Computed values

Task: estimate the DFT-r2SCAN result for K3DyOs2O9 (P-3m1).
Answer: N(EF) 0.27 per eV per atom

Task: estimate the DFT-r2SCAN result for USi2 (I41/amd).
Answer: resistivity–mean free path product along the worst axis 28.8 ×10⁻¹⁶ Ω m²

Q: What does DFT-r2SCAN give for Au4Ga2Sn5 (C2/m)?
A: The orbital-resolved DOS at EF for Au 5d (eV⁻¹ per Au atom) is 0.087, the orbital-resolved DOS at EF for Ga 4s (eV⁻¹ per Ga atom) is 0.11, the orbital-resolved DOS at EF for Ga 4p (eV⁻¹ per Ga atom) is 0.35, the orbital-resolved DOS at EF for Sn 5s (eV⁻¹ per Sn atom) is 0.080 and the orbital-resolved DOS at EF for Sn 5p (eV⁻¹ per Sn atom) is 0.46.

Q: What does r2SCAN+rVV10 shifted to the HSE06 gap give for Ag2AsPS4 (P1)?
A: The static index of refraction (electronic only) is 2.61, the electronic contribution to the dielectric constant is 6.82, the n(589 nm) is 2.83, the long-wavelength Δn is 0.258, the Δn at 589 nm is 0.343 and the νd is 8.5.

Task: estimate the DFT-HSE06 result for CaMgPb (Pnma).
Answer: computed band gap Eg 0.00 eV

Task: estimate the r2SCAN+rVV10 result for CrVS4 (P-6m2).
Answer: principal component of the electric field gradient at the chromium site -5.18 ×10²¹ V/m², quadrupole asymmetry parameter for chromium 0.75, magnitude of CQ(Cr) 18.8 MHz, highest ν_NQR(Cr) 10.2 MHz, principal component of the electric field gradient at the vanadium site -5.87 ×10²¹ V/m² and quadrupole asymmetry parameter for vanadium 0.02

Task: estimate the r2SCAN+rVV10 result for MgGa2Te4 (R-3m).
Answer: cell volume per atom 30.7 Å3/atom

Task: estimate the DFT-r2SCAN result for Li3Ca2PtO6 (C2/m).
Answer: Curie point 31 K, molecular-field ordering temperature 40 K, Curie-Weiss temperature θCW 40 K and total magnon bandwidth W_mag 36 meV

Q: What does DFT-r2SCAN give for Sr2RhAgN (P4/mmm)?
A: The modulus of rigidity is 35.6 GPa, the Young's modulus (Y) is 91.2 GPa, the Poisson's ratio is 0.28, the theoretical density is 5.97 g/cm^3, the B is 62.1 GPa and the elastic anisotropy index Aᵁ is 1.9.

Q: What does r2SCAN+rVV10 give for TaTcS4 (Pm)?
A: The hole DOS mass mdh is 1.0 m₀, the valence band effective density of states Nv at 300 K is 2.6e+19 per cm³ and the splitting of the top two valence bands is 1.29 eV.

Task: estimate the r2SCAN+U result for Ca3Co2O6 (C2/c).
Answer: elastic constant C46 -9.0 GPa

Task: estimate the r2SCAN+rVV10 result for C6H2K2N2O4 (Pnma).
Answer: theoretical density 2.16 g/cm^3